The Sn_Si–Na_i complex in alpha-quartz silicon(IV) oxide (charge-state-specific ground-state geometry) was studied in r²SCAN (remark: depends on the cell's size; not checked against measurements), where its pressure coefficient of ε(+1/0) − E_V equals 99 meV/GPa and its pressure coefficient of the energy separation from the (+1/0) level up to the CBM equals -6 meV/GPa.